Calculated properties

formula & symmetry & theory & result \\
\hline
(11-21)-oriented NdCu3S3 surface & #162 & DFT (r2SCAN) & specific surface energy 0.43 J/m^2 \\
Ca2Ni3O8 & C2/m & DFT (r2SCAN) & density 4.44 g/cc; energy above the convex hull of competing phases -2 meV atom⁻¹; cohesive energy of the solid 4.84 eV atom⁻¹ \\